Crystal; Symmetry; System; Theory; Remark; Result
YNi4As2; P42/mnm; r2SCAN structure; HSE06 + Boltzmann transport with a constant relaxation time; "the same calculation in r2SCAN missed its lab check on Hall coefficients for a constant mean free path; a component's sign depends on the scattering that is assumed"; "initial slope dρ_H/dB of the ordinary Hall resistivity for B ∥ a at 295 K (negative if electron-like) 3.19 ×10⁻¹⁰ m³/C; weak-field ordinary Hall constant at 295 K for a c-axis field (positive if hole-like) 6.93 ×10⁻¹⁰ m³/C; direction-averaged initial slope dρ_H/dB of the ordinary Hall resistivity at 295 K (negative if electron-like) 4.43 ×10⁻¹⁰ m³/C"
reactant adduct in the vapor-phase ligand-exchange step MoCl4 + SiH2I2 → MoCl3I + SiH2ClI; -; spin triplet; PBE0-D3(BJ)//ωB97X-D3(BJ); not checked against measurements; enthalpy relative to the separated reactants at 298 K -21.9 kJ mol⁻¹
parallel bilayer of MoS2 with its upper layer shifted 5/12 of the cell's long diagonal from AbA AbA stacking; -; sites lettered from the bottom, anions in capitals, AbA BcB is at 1/3; r2SCAN+rVV10; not checked against measurements; "relative energy with respect to AbA BcB stacking 8.28 meV per unit cell; vertical separation between the closest atomic planes of neighboring layers 3.165 Å; dipole potential step (upper vacuum relative to lower vacuum) -35.2 mV"
clean Ru(0001); -; "reaction MoCl5 → MoCl4* + Cl* at a full inhibitor layer of ethanol (bound by EtOH → C2H5O* + ½ H2; 5.7 per nm²), less one molecule per cell,, 1.57 nm² of surface per supercell"; r2SCAN+rVV10; "not checked against measurements; an unconfirmed saddle; the inhibitors move aside, over an unknown barrier"; "TS energy relative to separated reactants -4.48 eV; Ea from the adsorbed state 0.45 eV; ETS(inhibited) − ETS(uninhibited), each at its best site 1.34 eV"
atomic H adsorbed on α-quartz SiO2(10-10) with 7.6 vicinal silanols per nm²; -; θ = 0.76 nm⁻²; RPBE-D3//r2SCAN+rVV10; the same calculation in r2SCAN+rVV10 missed its lab check; "energy of adsorption, negative when adsorption is favorable -0.04 eV; E_ads (vs. ½ H2) 2.24 eV"
clean Ir(111); -; "Cl atom (in Cl3Si; bonded to Si; one of 2 alike) of reacted Si2Cl6 (split into Cl2Si (on Ir), Cl3Si (on Ir) and Cl (on Ir)), θ = 0.98 nm⁻²"; RPBE ΔSCF on r2SCAN+rVV10 geometries; "its lab check passed, but had no case like this; other products may be lower"; Cl 2p3/2 core-level binding energy relative to EF (calibrated against one experimental peak) 198.89 eV
gas-phase dissociation SiF2(OSiMe3)⁺ (rearranged) → SiF2⁺ + OSiMe3; -; -; ωB97M-V//ωB97X-D3(BJ); not checked against measurements; dissociation energy (T = 0 K) 8.49 eV
O3 on unpassivated In0.5Ga0.5As(110); -; associative (non-dissociative) adsorption at 0.69 nm⁻²; r2SCAN+rVV10; "the alloy is an ordered stand-in; at best metastable, as a reacted form is lower in r2SCAN+rVV10"; "min. d(O–Ga), adsorbate O to surface Ga 1.91 Å; min. d(O–As), adsorbate O to surface As 1.85 Å; largest change in d(O–O) from the free to the adsorbed molecule 0.186 Å"
methylated silica glass (SiCOH) with three Si atoms for every two methyl groups (simulation cell Si27C18O45H54); -; reaction Si-CH3 + HCl → Si-Cl + CH4 of one molecule with one Si-CH3 bond, at one 1.85 Å Si–C linkage selected for a low-energy final state, target Si bonded to 3 O and 1 C, leaving C to 3 H and 1 Si, with Si–C–X angles of 111°, 111° and 111°; PBE0-D3(BJ) on r2SCAN+rVV10 geometries; "not checked against measurements; the glass is a bond-switching model"; energy of the molecular precursor state relative to the gas-phase molecule plus the empty glass -0.28 eV
Mo(110) with an adatom; -; added Mo atom (originally bonded to 4 Mo) carrying 2 CO, 1.75 nm² cell; r2SCAN+rVV10; a state may be metastable; "Bader charge of the Mo atom 0.74 e; total net charge on the ligands (Bader) -2.54 e; outward displacement Δz of the molybdenum atom 0.19 Å; minimum bond length of the Mo atom to the surface 2.33 Å; remaining surface coordination of the Mo atom, ligands excluded 4"
reaction Sn(GeH3)Cl3(g) + e⁻ → Sn(GeH3)Cl2(g) + Cl⁻(g); -; -; B2GP-PLYP-D3(BJ)//ωB97X-D3(BJ); not checked against measurements; thermochemical onset at 0 K 0.12 eV
amorphous InGaZnO4 generated with a cooling rate of 270 K/ps; -; "O atom (bonded to 1 In, 1 Ga and 2 Zn; 2.87 Å from the defect) at interstitial H (charge +1; as a hydroxyl; nearest metals Zn at 2.5 Å, Ga at 2.6 Å, In at 2.6 Å, Zn at 2.9 Å and In at 3.1 Å)"; r2SCAN; "such values missed their lab check; a learned potential made the glass"; "¹⁷O quadrupolar coupling constant C_Q 2.53 MHz; asymmetry parameter of the nuclear quadrupole interaction 0.75"
corundum-type Ga2O3; -; Cr atom occupying a Ga lattice site (Cr_Ga); r2SCAN; -; "nearest-neighbour Cr–O distance, charge state +3 1.70 Å; Cr off-site displacement, q = +3 0.02 Å; nearest-neighbour Cr–O distance, charge state +2 1.70 Å; Cr off-site displacement, q = +2 0.06 Å; nearest-neighbour Cr–O distance, charge state +1 1.86 Å; Cr off-site displacement, q = +1 0.06 Å"
bare RuAl(110) surface; -; "surface Ru atom (bonded to 6 Al and 4 Ru, and to C and Si of the adsorbate; 0.3 Å above the adsorbate-free surface's top heavy atom) beside reacted SiMe3F (split into C2H6FSi (on Ru) and CH3 (on Ru)), θ = 1.00 nm⁻²"; PBEsol ΔSCF on r2SCAN+rVV10 geometries; "its lab check passed, but had no case like this; its calibration, in a metal, may not carry over; other products may be lower"; Ru 3d5/2 core-level binding energy relative to EF (calibrated against one experimental peak) 279.11 eV
one N atom replacing one O atom in amorphous In-Ga oxide (In:Ga atomic ratio 1:2); -; O site with Ga–O = 1.84 Å and In–O = 2.11, 2.19 Å before defect formation; HSE06 (relaxed in HSE06); "a learned potential made the glass; not checked against measurements, and a related check on crystals missed; one site in one model"; "(0/-) CTL below the CBM 1.07 eV; (0/-) CTL above the VBM 2.02 eV"
clean Cu(111); -; "reaction [C6H13S]* + Hf(NMe2)4 → NMe2* + [C6H13S]Hf(NMe2)3 (Hf(NMe2)4 = tetrakis(dimethylamido)hafnium) at a full inhibitor layer of hexanethiol (bound by HexSH → C6H13S* + ½ H2; 6.1 per nm²), less one molecule per cell,, 1.48 nm² of surface per supercell"; rev-vdW-DF2//r2SCAN+rVV10; "not checked against measurements; from a constrained structure, not a true saddle"; "TS energy relative to separated reactants 5.47 eV; Ea from the adsorbed state 5.98 eV"
4H-SiC(0001) surface with each topmost Si atom capped by one OH; -; etch step (*C)3Si(OH) + HF(g) + H2O(g) → (*C)3SiF + H2O(g) + H2O(g) (HF replacing OH, with H2O as the proton's relay), simulation box with 0.98 nm² in-plane area; transition-state theory on rev-vdW-DF2//r2SCAN+rVV10; "r2SCAN+rVV10 missed its lab check on barriers; on the hexagonally stacked one of this polytype's two terraces"; "base-10 logarithm of the first-order rate constant in s⁻¹ for reaction of the adsorbed reactant at 25 °C -14.8; base-10 logarithm of the first-order rate constant in s⁻¹ for reaction of the adsorbed reactant at 250 °C -3.9; base-10 logarithm of the first-order rate constant in s⁻¹ for reaction of the adsorbed reactant at 600 °C 1.8"
Nd-doped antipolar orthorhombic Pbca ZrO2 with 18.8% Nd on the cation sites and 4.69% charge-compensating O vacancies on the O sites; -; fully relaxed Zr26Nd6O61 supercell, one special quasi-random structure; r2SCAN; "not checked against measurements; 4f levels left out"; calculated VBM–CBM gap (counting any defect levels) 4.06 eV
amorphous In-Ga-Zn-O (In:Ga:Zn = 1:3:6); -; "O atom (bonded to 1 In, 1 Ga and 1 Zn; 3.34 Å from the defect) at an O vacancy (charge +2; the missing O was bonded to 1 Ga and 3 Zn; nearest metals Zn at 1.9 Å, Zn at 2.4 Å, Ga at 2.8 Å, Zn at 3.0 Å and Zn at 3.1 Å)"; r2SCAN; "not checked against measurements; a learned potential made the glass; without the cell's charged background, about 0.2 eV higher per unit of positive charge; with the core hole its sign may differ"; "initial-state oxygen 1s core-electron binding energy minus its mean value in the film without defects -0.37 eV; ΔEB(O 1s, initial state) with respect to the same site in the defect-free cell 0.08 eV"
the gas-phase silylation Ru(EtCp)2 + SiH4 → Ru(EtCp)(SiH3) + EtCpH; -; EtCpH: 1-ethylcyclopentadiene; ωB97X-D3(BJ); -; "length of the first reactant's ruthenium–carbon bond undergoing reaction 2.16 Å; Mayer bond order in reactant 1 of the Ru–C bond involved in the reaction 2.42; first reactant's Hirshfeld charge on ruthenium 0.30 e; internuclear distance of the reacting H–Si bond in the second reactant 1.48 Å; Mayer bond order in reactant 2 of the H–Si bond involved in the reaction 0.96"
Ta-doped InGaZnO4 (R3m, 11.1% of Ga sites substituted, 1.4×10²¹ cm⁻³); -; gallium and zinc occupying different crystal layers, neutral dopant superlattice, r2SCAN cell parameters of the undoped host, SOC excluded; HSE06 on r2SCAN geometries; this method missed its lab check; "increase in the optical gap ΔEg,opt (undoped host, rigid bands, equal electron density) 1.902 eV; optical mass for the same number of electrons added to the frozen bands of the undoped host 0.619 m₀; unscreened plasma frequency ħω_p (rigid-band model of the undoped host, same electron density) 2.46 eV"
CH3-Si(111) (every atop Si site bearing one CH3); -; etch step (*Si)3Si(CH3) + HF(g) → (*Si)2SiF(CH3) + *SiH (HF breaking the Si-Si back bond), simulation box with 1.15 nm² in-plane area; r2SCAN+rVV10; -; "change in the slab's outward dipole per simulation cell on going from the unreacted surface to the saddle point -0.27 e Å; Hirshfeld charge of the reacting F in the TS -0.28 e; Hirshfeld charge of the reacting H in the TS -0.04 e; change in surface-normal dipole per cell with products adsorbed vs. the pre-reaction surface (outward positive) -0.07 e Å"
the gas-phase dissociative ionization e⁻ + Ti(O)H2 → Ti(O)H⁺ + H + 2 e⁻; -; -; CCSD(T)//ωB97X-D3(BJ); "not checked against measurements; some of this molecule's thresholds have a large triples correction"; thermochemical onset at 0 K 10.31 eV
freestanding (001)-oriented antipolar Pbca Hf0.5Zr0.5O2 thin film with a thickness of 6 cation layers; -; indices based on a 10.0 × 5.2 × 5.1 Å unit cell, layered Hf/Zr ordering, 5 adsorbed H2O per face, 53 Å² surface cell; r2SCAN+rVV10; not checked against measurements; "cation layer 1–2 spacing (surface layer = 1, avg. of both sides) 2.548 Å; cation layer 2–3 spacing (surface layer = 1, avg. of both sides) 2.529 Å; cation layer 3–4 spacing (surface layer = 1, avg. of both sides) 2.532 Å"
AlH(CH3)2Cl* + Ti(CH3)Cl2* ⟶ Ti(CH3)2Cl2* + AlH(CH3)Cl* step at the Al-terminated γ-TiAl (110) slab; -; -; optB88-vdW//rev-vdW-DF2; "this method puts whole depositions too far uphill; a bond is so stretched that an adsorbate may be little more than its pieces"; surface reaction energy ΔE, each adsorbate in its own cell -0.43 eV
Al2O3 on SiO2 (both amorphous); -; "Si atom (bonded to 4 O at 1.61 to 1.65 Å; 6.4 Å into the amorphous SiO2 from the interface) in a stack"; HSE06; one small model of the interface; IAO atomic charge of silicon in the electronic ground state 1.85 e
amorphous Ta2O5 surface with an OH density of 4.7 nm⁻²; -; dichlorobis(cyclopentadienyl)hafnium adsorbed, 1.27 nm² of surface per supercell; transition-state theory on rev-vdW-DF2//r2SCAN+rVV10; "not checked against measurements; one patch of a glass that a learned potential made; the slab has a lower form"; "activation energy of non-dissociative desorption at 250 °C (Arrhenius) 1.17 eV; base-10 logarithm of the rate constant for desorption of the intact molecule in s⁻¹ at 150 °C 4.4; base-10 logarithm of the rate constant for desorption of the intact molecule in s⁻¹ at 250 °C 7.0; base-10 logarithm of the rate constant for desorption of the intact molecule in s⁻¹ at 350 °C 8.8; base-10 logarithm of the rate constant for desorption of the intact molecule in s⁻¹ at 450 °C 10.1"
a free-standing (100) film of 8 cation layers cut from tetragonal (P42/nmc) ZrO2; -; indexed on a 3.6 × 3.6 × 5.2 Å cell, in-plane lattice relaxed, with areas as cut, bare; one-shot HSE06 on r2SCAN+rVV10 orbitals and geometries; not checked against measurements; energy of the uncleaved crystal above the bulk monoclinic phase (space group P21/c) 96.6 meV per cation
layered hexagonal Al0.75Sc0.25N doped with 8.33 cat% La, held flat; -; pinned to the wurtzite polymorph's (0001) surface mesh, biaxial in-plane strain of -2%, cation disorder from a single Al32Sc12La4N48 SQS; r2SCAN+rVV10; -; "effective coordination number of N 3.0; average bond distance of N to its bonded neighbors 1.855 Å"
Si vacancy on Si-terminated fluorite CoSi2(111); -; non-reconstructed surface, lowest-γ termination; RPBE + transition-state theory with r2SCAN vibrations; "the same calculation in r2SCAN missed its lab check on pure metals' adatoms; the vibrations may not be converged with the k-points; the vibrations' electronic state is unsure; this ideal face wouldn't be stable in equilibrium"; "log10 D of the defect itself, not weighted by its concentration, in cm²/s at 300 °C -10.2; log10 of the surface mass-transport diffusivity δD (cm³/s) at 100 °C, stoichiometric crystal -37.9; log10 of the surface mass-transport diffusivity δD (cm³/s) at 300 °C, stoichiometric crystal -28.3; log10 of the surface mass-transport diffusivity δD (cm³/s) at 400 °C, stoichiometric crystal -25.6"
gaseous BaMe; -; name: methylbarium; ωB97X-D3(BJ); -; "zero-point vibrational energy 0.882 eV; lowest vibrational frequency in the harmonic approximation 357 cm^-1; highest harmonic vibrational frequency 3024 cm^-1"
the aqueous reaction H3PO4 + Sn(OH)2(CH3)(OSn(OH)3) → Sn(OH)3(OP(O)(OH)2) + Sn(OH)3(CH3); -; undissociated molecules at 1 mol/L in pure water, no explicit solvent; LC-ωPBE-D3(BJ)/SMD//B3LYP-D4; checked against only a few measurements; free-energy change ΔG from reactants to products at 25 °C -12.6 kJ mol⁻¹